Computed values

Task: estimate the HSE06 hybrid DFT result for the Nb_Si defect in zinc-blende Si0.5Ge0.5 (an ordered alloy, charge -1, spin 1, about Td symmetry, nucleus: Ge with 3 Si at 2.38 Å and 1 Nb at 2.53 Å, 2.53 Å from the atom with the most spin, mean of 4 alike) (remark: the isotropic part lacks core polarization).
Answer: ⁷³Ge A-tensor principal component with the smallest absolute value 15.5 MHz, ⁷³Ge A-tensor principal component (second largest in magnitude) 15.5 MHz and germanium-73 hyperfine interaction along the principal axis of strongest coupling 17.0 MHz

Q: What does HSE06 hybrid DFT give for the V_Ge-Ga_Ge associate in diamond-cubic germanium [Fd-3m, cubic] (at the measured lattice, charge 0, spin 1/2, about Cs symmetry, nucleus: Ge with 4 Ge at 2.45 to 2.47 Å, 4.15 Å from the atom with the most spin) (remark: sensitive to the k-mesh; rough, as it's sensitive to the k-mesh; the isotropic part lacks core polarization)?
A: The ⁷³Ge A-tensor principal component with the smallest absolute value is -11.5 MHz, the ⁷³Ge A-tensor principal component (second largest in magnitude) is -11.8 MHz and the germanium-73 hyperfine interaction along the principal axis of strongest coupling is -17.4 MHz.